Simulation summary

According to r²SCAN, trigonal Ag₂Sc₂HfS₆ [P-31m] has a shear modulus of elasticity of 20.7 GPa, an E of 56.3 GPa, a Poisson ratio of 0.36, a density of 4.98 g/cm³, a modulus of hydrostatic compression of 65.1 GPa and a universal anisotropic index of 6.1.

At the r2SCAN+rVV10 level, monoclinic In₃Te₂Se₂ [C2/m] shows a shear modulus of elasticity of 24.3 GPa, an E of 62.0 GPa, a Poisson ratio of 0.27, a density of 6.47 g/cm³, a modulus of hydrostatic compression of 45.7 GPa and a universal anisotropic index of 0.45.